Calculated properties

According to HSE, a neutral missing Te atom (v_{Te}) (4-fold site) in CdRbTbTe3 (Cmcm) (36-atom supercell) (remark: not the ground state; doubtful: the k-points may have missed a band edge, or a crossing of bands) has a calculated width of the largest electronic gap close to E_F of 2.271 eV and a calculated occupied-unoccupied gap of 2.271 eV.